Crystal & Symmetry & System & Functional & Remark & Result \\
\hline
Ga$_{2}$O$_{3}$ in the amorphous phase & - & Ga atom (bonded to 4 O; 3.64 Å from the defect) at an O vacancy holding two H (charge 0; as two H on metals; the missing O was bonded to 4 Ga; nearest metals Ga at 1.8 Å, Ga at 2.1 Å, Ga at 2.2 Å, Ga at 2.3 Å and Ga at 3.2 Å) & r²SCAN & such values missed their lab check; a learned potential made the glass & quadrupole interaction constant C_Q of the ⁷¹Ga nucleus -18.3 MHz; EFG asymmetry parameter η 0.16 \\
the gas-phase dissociative ionization e⁻ + MoO2(OH) → MoO2⁺ + OH + 2 e⁻ & - & - & PBE0-D3(BJ)//ωB97X-D3(BJ) & not checked against measurements & thermochemical onset at 0 K 13.45 eV \\
clean Co(0001) & - & reaction EtOH → OEt* + H* (by O-H scission; EtOH = ethanol), lateral cell area: 0.84 nm² & r2SCAN+rVV10 & - & d$_{TS}$(O–H) of the bond cleaved in the reaction 1.47 Å; lower bound on ν$_{imag}$ of the transition state 1087 1/cm; zero-point correction to the activation energy measured from the separated reactants -0.21 eV \\
clean W(110) & - & Mo(CO)6 adsorbed on a full inhibitor layer of bis(dimethylamino)dimethylsilane (bound by SiMe2(NMe2)2 → SiC4H12N* + C2H6N*; 1.3 per nm²), less one molecule per cell,, lateral cell area: 1.48 nm² & transition-state theory on optB88-vdW//r2SCAN+rVV10 & not checked against measurements; the adsorbed molecule has taken so much charge that it has all but reacted; with estimated vibrations & Arrhenius activation energy for molecular desorption (250 °C) 4.34 eV; 150 °C rate constant for desorption as the intact molecule, as log10(k/s⁻¹) -32.2; 250 °C rate constant for desorption as the intact molecule, as log10(k/s⁻¹) -22.3; 350 °C rate constant for desorption as the intact molecule, as log10(k/s⁻¹) -15.6 \\
Co substituting for Al at the (211) twin boundary in θ-CuAl2 & - & 1.36 at/nm² of solute & r²SCAN & may include another fault beside the boundary & d$_{min}$(Co-Al) 2.42 Å; d$_{min}$(Co-Cu) 2.67 Å; extra boundary-normal displacement of the grains compared with the clean boundary (positive = expansion) -0.05 Å \\
the gas-phase dissociation AlMe2(OH2) → AlMe(OH2) + CH3 & - & - & B2GP-PLYP-D3(BJ)//ωB97X-D3(BJ) & not checked against measurements & dissociation energy at 0 K 2.08 eV \\
reactant complex of the gas-phase reaction HfCp2Cl2 + B(OH)(OSiH3)2 → Hf(OB(OSiH3)2)Cp2Cl + HCl & - & singlet; second reactant: a molecular model of boron's hydroxyl; surface modeled: silica & ωB97M-V//ωB97X-D3(BJ) & not checked against measurements & enthalpy change from the free reactants at 298 K -32.0 kJ/mol \\
low quartz (silica) & - & Na at an interstitial site ($\mathrm{Na_{i}}$), spin state with total moment 0 μB for defect charge +1 and 1 μB for defect charge 0 & HSE06 & one charge is never the lowest (negative U); from an extrapolated curve; such values missed their lab check & Franck–Condon shift d$_{FC}$ in charge state 0, from the geometry of charge state +1 2.62 eV \\
bond scission of adsorbed Al(CH$_{3}$)$_{2}$Cl that gives Al(CH$_{3}$)$_{2}$* and Cl* on molybdenum (110) & - & - & harmonic transition-state theory on RPBE//rev-vdW-DF2 & it probably has a faster way to split & log10 of the forward rate constant in s⁻¹ at 200 °C 12.6; log10 of the forward rate constant in s⁻¹ at 300 °C 12.6; log10 of the forward rate constant in s⁻¹ at 400 °C 12.7; log10 of the reverse rate constant in s⁻¹ at 300 °C, per site at unit coverages 7.4; log10 of the reactive sticking coefficient at 300 °C 0.0 \\
Al(N(CH$_{3}$)$_{2}$)2* + TiCl$_{4}$* → Al(N(CH$_{3}$)$_{2}$)2Cl* + TiCl$_{3}$* on the Al-terminated Al$_{3}$Ti(110) surface & - & - & harmonic transition-state theory on optB88-vdW//rev-vdW-DF2 & the same calculation in rev-vdW-DF2 missed its lab check on barriers & log10 of the forward reaction rate per site in s⁻¹ at unit coverages and 200 °C 5.5; log10 of the forward reaction rate per site in s⁻¹ at unit coverages and 300 °C 6.7; log10 of the forward reaction rate per site in s⁻¹ at unit coverages and 400 °C 7.6; log10 of the reverse rate constant in s⁻¹ at 300 °C, per site at unit coverages 7.1 \\
gaseous tBuCHO & - & name: 2,2-dimethylpropanal & r2SCAN-D4//ωB97X-D3(BJ) & - & IE_ad 9.01 eV \\
B3 aluminum arsenide & - & substitutional Fe impurity at the Al site (FeAl), charge q = 0, 2S = 5 & PBEsol & - & isotropic on-site force constant of Fe 9.0 eV/Å² \\
GaN (wurtzite), Sc content 33.3% of cation sites & - & (0001) film, equibiaxial strain 0%, one SQS realization, cell contents Ga$_{32}$Sc$_{16}$N$_{48}$ & r²SCAN & not checked against measurements & low-frequency dielectric constant for E ⊥ c, clamped cell 10.71; κ$_{33}$ (static, fixed strain) 13.19 \\
sinoite (disilicon dinitride oxide) & - & substitutional B impurity at the Si site complexed with H at an interstitial site ($\mathrm{B_{Si}}$–$\mathrm{H_{i}}$), charge +1, spin 1/2, about C1 symmetry, nucleus: Si with 1 O at 1.61 Å and 3 N at 1.69 to 1.80 Å, 1.8 Å from the atom with the most spin & PBEsol on HSE06 geometries & the isotropic part lacks core polarization & isotropic part of the ²⁹Si hyperfine tensor 15.0 MHz; silicon-29 dipolar hyperfine coupling constant (A∥ − A$_{iso}$)/2 -0.12 MHz \\
gas-phase dissociative electron attachment e⁻ + RhCp(PF3) → Rh(PF3)⁻ + Cp & - & - & ωB97M-V//ωB97X-D3(BJ) & not checked against measurements; a ground state's spin is unsure & thermochemical onset at 0 K 1.67 eV \\
CaZn$_{11}$ & I4$_{1}$/amd, No. 141 & r2SCAN lattice parameters and atomic positions & LAK + Boltzmann transport with a constant mean free path & the same calculation in r2SCAN missed its lab check; the mean Hall coefficient's sign depends on the scattering that is assumed & low-field ordinary Hall constant at 295 K for a field applied along the a direction (positive if hole-like) 1.95 ×10⁻¹⁰ m³/C; ordinary weak-field Hall coefficient at 295 K with the field along the c axis (negative for electron-like carriers) 2.95 ×10⁻¹⁰ m³/C; directionally averaged low-field Hall coefficient R$_{0}$ at T = 295 K 2.28 ×10⁻¹⁰ m³/C \\
a-In–Ga–Zn–O with cation ratio In:Ga:Zn = 2:1:2 & - & O atom (bonded to 2 In and 2 Zn; 3.17 Å from the defect) at an O vacancy (charge 0; the missing O was bonded to 1 In, 1 Ga and 1 Zn; nearest metals Ga at 1.5 Å, Zn at 1.6 Å, In at 2.2 Å, Zn at 3.3 Å and Zn at 3.4 Å) & LAK on r2SCAN geometries & such values missed their lab check; a learned potential made the glass & ¹⁷O quadrupole coupling C_Q (eQV_zz/h) 1.66 MHz \\
a-SiC:H (42 at.% H, Si$_{40}$C$_{44}$H$_{60}$) & - & one H2O molecule & transition-state theory on r2SCAN+rVV10 & not checked against measurements; the glass is a bond-switching model; may hold only below about 10^5 Pa; uncertain by an order of magnitude or more; a real film may be far more permeable; in some cells a lower path may be missing, or what the saddle joins is unconfirmed, or the barrier is only a lower bound for its path & log10 of the permeability coefficient in mol/(m·s·Pa) at infinite dilution and 25 °C, median over 5 simulation cells -33.1 \\
gas-phase reaction Ti(NMe2)3(OMe) → Ti(NMe2)2(OMe) + NMe2 & - & - & r2SCAN-D4//PBE0-D3(BJ) & not checked against measurements & bond dissociation enthalpy, ΔH_298 316.5 kJ/mol \\
gaseous Ag(PH3) & - & name: (phosphine)silver & binary-encounter-Bethe (BEB) theory on Hartree-Fock orbitals with an ωB97M-V threshold & not checked against measurements; Hartree-Fock's electronic state may differ from DFT's & total electron-impact ionization cross section at 50 eV 9.93 Å²; total electron-impact ionization cross section at 70 eV 10.1 Å²; total electron-impact ionization cross section at 100 eV 9.67 Å²; total electron-impact ionization cross section at 200 eV 7.67 Å²; total electron-impact ionization cross section at 500 eV 4.58 Å²; total electron-impact ionization cross section at 1000 eV 2.81 Å² \\
otherwise clean Si(001)-2×1, with its top two layers of Ge & - & reaction H* + H* → H2(g) (recombinative desorption) at neighbouring atoms of two dimers in one row (Ge-H and Ge-H), 2.36 nm² slab cell & RPBE//r2SCAN+rVV10 & r2SCAN+rVV10 missed its lab check on barriers; the reference surface relaxed to a lower form & activation energy barrier (E$_{a}$) 1.21 eV; activation energy of the reverse reaction starting from the adsorbed products 0.77 eV \\
amorphous InGaZnO4 of low density (4.75 g/cm³) & - & O atom (bonded to 2 In, 1 Ga and 1 Zn; 2.74 Å from the defect) at an O vacancy holding one H (charge +1; as H on metal; the missing O was bonded to 1 In and 3 Zn; nearest metals Zn at 1.9 Å, In at 1.9 Å, Zn at 2.0 Å, Zn at 3.1 Å and Zn at 3.2 Å) & HSE06 on r2SCAN geometries & such values missed their lab check; a learned potential made the glass & ¹⁷O quadrupole coupling C_Q (eQV_zz/h) 3.66 MHz \\
diamond cubic silicon & Fd$\bar{3}$m, No. 227 & substitutional Cu (CuSi), charge 0, spin 1/2, about Cs symmetry, nucleus: Si with 4 Si at 2.36 to 2.37 Å, 4.46 Å from the atom with the most spin, mean of 2 alike & PBEsol on HSE06 geometries & not the lowest state that a search found; not HSE06's ground state; a mean over unlike nuclei or directions; may be spin-contaminated; sensitive to the k-mesh & site spin magnetisation (Voronoi-cell integration) 0.018 electrons \\
Al$_{2}$SiO$_{5}$ glass & - & reaction Si-O + NH3 → Si-NH2 + H-O of one molecule with one Si-O bond, one site selected for a low-lying product, d(Si–O) = 1.6 Å, ∠Si–O–Al = 156°, attacked Si with 4 O neighbors, leaving O with 1 Si and 1 Al & r2SCAN+rVV10 & this method missed its lab check on reaction energies; a learned potential made the glass; other bonds change too; the search is unsure in glasses with a metal & Gibbs energy of reaction Δ$_{r}$G (25 °C, all partial pressures 1 bar) 0.06 eV; Gibbs energy of reaction Δ$_{r}$G (400 °C, all partial pressures 1 bar) 0.74 eV; Gibbs energy of reaction Δ$_{r}$G (900 °C, all partial pressures 1 bar) 1.62 eV \\
polar orthorhombic (Pca21) ZrO2 & - & clamped to the polar phase's (111) plane at -2% biaxial strain, in its own lowest orientation & r2SCAN+rVV10 & not checked against measurements & relative energy (polar Pca2_1 film = 0) -0.4 meV per formula unit \\
hexagonal close-packed ruthenium & - & $\mathrm{V_{Ru}}$-mediated $\mathrm{In_{Ru}}$ diffusion, path: the lowest for long-range travel & PBEsol & - & migration energy 2.66 eV \\
perovskite SrTiO3 with 1 La for Sr and 1 Al for Ti in 4 formula units & - & lowest arrangement found, (111) film at -2% biaxial strain, space group P1, pseudocubic axes a ≤ b ≤ c & LDA & the same calculation in PBEsol on the r2SCAN+rVV10 structure missed its lab check; for one orientation of the dopants & electronic dielectric constant along a 5.62; relative permittivity at optical frequencies for E ∥ b 5.76; optical permittivity ε$_{∞}$ along c 5.70 \\
hydrogen interstitial defect in amorphous In-Ga-Zn oxide of metal composition In:Ga:Zn = 1:1:2 & - & N = 162 atoms, sample 6 & r2SCAN + transition-state theory & a learned potential made the glass; the activation energy is too high, to judge by measurements & log10 of the defect diffusion coefficient in cm²/s for charge state +1 at 100 °C -17.8; log10 of the defect diffusion coefficient in cm²/s for charge state +1 at 200 °C -14.5; log10 of the defect diffusion coefficient in cm²/s for charge state +1 at 300 °C -12.3; log10 of the defect diffusion coefficient in cm²/s for charge state +1 at 400 °C -10.7 \\
NH$_{2}$/NH-terminated amorphous Si$_{3}$N$_{4}$ (4.3 NH$_{2}$/nm², 4.3 NH/nm²) & - & reaction N-H* + Ru(EtCp)2 → N-Ru(EtCp)* + EtCpH (Ru(EtCp)2 = bis(ethylcyclopentadienyl)ruthenium) at a full inhibitor layer of butanoic acid (bound by nPrCOOH + NH2* → C4H7O2* + NH3; 4.3 per nm²), less one molecule per cell,, lateral cell area: 1.16 nm² & ωB97M-V//r2SCAN+rVV10 & not checked against measurements; an unconfirmed saddle; its edge-sharing tetrahedra may be unusually reactive; one patch of a glass that a learned potential made; the slab has a lower form & apparent activation energy relative to the separated reactants 3.37 eV; ΔE‡ (from the adsorbed state) 4.30 eV; ΔE$_{TS}$ = E$_{TS}$(with inhibitor) − E$_{TS}$(without inhibitor), best site on each surface 1.39 eV \\
Ni(CH3CH(CH3)NCHCHNC(CH3)CH3)(iPr-dad) adsorbed on Ni/Si-terminated NiSi(111) & - & iPr-dad: 1,4-diisopropyl-1,4-diazabutadiene & rev-vdW-DF2 & - & Bader net charge Q$_{ads}$ -1.88 e; Δφ on adsorption at 1.54 nm² per adsorbate -1.54 eV; highest harmonic vibrational frequency of the adsorbate 3055 1/cm \\
amorphous MoO3 with 4.1 OH per nm² (a model of molybdenum's native oxide) & - & butylphosphonic acid adsorbed, 1.46 nm² cell & transition-state theory on HSE06-D3(BJ)//r2SCAN+rVV10 & not checked against measurements; one patch of a glass that a learned potential made & Arrhenius activation energy for molecular desorption (250 °C) 1.63 eV; 150 °C rate constant for desorption as the intact molecule, as log10(k/s⁻¹) 0.7; 250 °C rate constant for desorption as the intact molecule, as log10(k/s⁻¹) 4.4; 350 °C rate constant for desorption as the intact molecule, as log10(k/s⁻¹) 6.9; 450 °C rate constant for desorption as the intact molecule, as log10(k/s⁻¹) 8.7 \\
polar orthorhombic (Pca21) HfO2 with Ba on 3.12% of the cation sites and compensating vacancies on 1.56% of the O sites & - & (001) film at -2% biaxial strain, one quasi-random Hf31BaO63 cell, single domain, axis 1 the long one and 3 along the polarization as counted from fluorite & r²SCAN & not checked against measurements & C$_{44}$ 98 GPa; C$_{55}$ 98 GPa; C$_{66}$ 140 GPa \\